Calculated properties

Compound & Space group & Case & Theory & Result \\
\hline
MoCs2Cl4Br2 & #139 & rubidium substitutional on cesium, 1 in 8 & r2SCAN & lattice constant a 7.403 Å; lattice constant c 10.71 Å; mean distance from the doped site to its 12 nearest neighbours 3.697 Å; change in volume per atom -0.940 % \\
Al6Ti(100) surface & #12 & 14.2 Å film & HSE06 & calculated band gap 0.00 eV \\
rock-salt ScS & #225 & zinc substitutional on scandium, 12.5% Zn & PBEsol+D3(BJ) & density of states within about 0.4 eV of the Fermi level 0.552 states/eV per atom \\
WTa8(100) surface & #139 & 14.7 Å film & PBEsol & work function 3.93 eV \\